Calculations on the GeTiO4(1 0 0) surface [Cmmm] (6.4 Å thick layer) with GGA-PBEsol yield an ionization potential (IP) of 7.82 eV.